r2SCAN+rVV10 gives a single Ru adatom on Mo(110) under 3% of biaxial compression a distance to the nearest Mo atom (at its lowest site) of 2.36 Å, a height above the clean surface's outermost atom (at its lowest site) of 1.84 Å, a Bader charge (at its lowest site) of -0.58 e and a magnitude of its Hirshfeld spin moment (at its lowest site) of 0.00 μB.